Simulation summary

Si on C's site near the interface of SiO2 on the polar faces of 4H-SiC (model 3), 3.8 Å into the 4H-SiC from interface 1, the Si face, (0001), of 4H-SiC against SiO2, at a site bonded to 4 Si; TASK (remark: one site in one model; shallow levels aren't counted); stable charge with the Fermi level at the VBM of 4H-SiC: 1 e; stable charge with the Fermi level at the CBM of 4H-SiC: 0.00 e